Calculated properties

compound & symmetry & method & E_f [eV atom⁻¹] \\
\hline
Zr2OsPd2Hg2 & I4/mmm & r2SCAN meta-GGA & -0.5 \\